First-principles data

N2H9InP2O8 (Fdd2) / r2SCAN / average QTAIM charge of N: -1.21 e / average QTAIM charge of H: 0.52 e / average QTAIM charge of In: 2.15 e / average QTAIM charge of P: 3.88 e / average QTAIM charge of O: -1.53 e
Na2H2Te (C2/c) / r2SCAN / average QTAIM charge of Na: 0.84 e / average QTAIM charge of H: -0.05 e / average QTAIM charge of Te: -1.57 e